| crystal | symmetry | method | result |
|---|---|---|---|
| EuV2O6(IO3) | Pbcm | r2SCAN | m_e* along c 24 mₑ |
| TbMnO4 | I4_1/amd | r²SCAN+U | formation energy from the elements -2.55 eV/atom |
| SrTiNi2 | P4/mmm | r2SCAN | 4d-projected local density of states at the Fermi level per eV per strontium atom 0.45; 3d-projected local density of states at the Fermi level per eV per titanium atom 1.06; 3d-projected local density of states at the Fermi level per eV per nickel atom 0.36 |
| Rb2CeSe3 | C2/m | r²SCAN+rVV10 | energy offset between the first and second valence bands 0.03 eV |
| Pd2PtZn8 | C2/m | r2SCAN | cell volume per atom 14.1 Å³ per atom |
| Y2Be2SiO7 | P-42_1m | r2SCAN | hole eff. mass (ab plane) 7.4 mₑ; hole effective mass along the c axis 6.1 mₑ |
| TlIn(SeO4)2 | C2/m | r²SCAN shifted to the HSE06 gap | lowest photon energy with direct absorption coefficient α_dir ≥ 1 μm⁻¹ 4.54 eV; calculated excess of the optical onset over the energy gap 0.29 eV; lowest photon energy with direct absorption coefficient α_dir ≥ 10 μm⁻¹ 5.21 eV; α_direct at λ = 589 nm 0.00 per μm; limiting efficiency of a 0.5-micrometre-thick solar cell based on the direct absorption spectrum 0.0 % |
| K2ZnSnTe4 | I-42m | r²SCAN+rVV10 | principal component of the electric field gradient at the potassium site 1.60 ×10²¹ V/m²; η_Q(K) 0.19; absolute value of eQV_zz/h at the potassium nucleus 2.34 MHz; highest zero-field quadrupole resonance frequency of the K nuclei 1.18 MHz; principal component of the electric field gradient at the zinc site -0.52 ×10²¹ V/m²; η_Q(Zn) 0.00 |
| C8H4F3NO3 | Pnma | r²SCAN+rVV10 | energy offset between the first and second valence bands 0.00 eV |
| LaNiAu | P2_1/c | r2SCAN | Au 5d orbital occupancy per atom 9.6; occupied Au 5d band center relative to the Fermi level -4.98 eV |
| Ac2HgOsO8 | C2/m | r2SCAN | closest Os–O contact distance 1.84 Å; closest Hg–O contact distance 1.97 Å; closest Ac–O contact distance 2.43 Å |
| YSc2Pt | Cmcm | r2SCAN | principal component of the electric field gradient at the yttrium site -8.47 ×10²¹ V/m²; η_Q(Y) 0.07; principal component of the electric field gradient at the scandium site 1.77 ×10²¹ V/m²; η_Q(Sc) 0.25; absolute value of eQV_zz/h at the scandium nucleus 9.42 MHz; highest zero-field quadrupole resonance frequency of the Sc nuclei 2.01 MHz |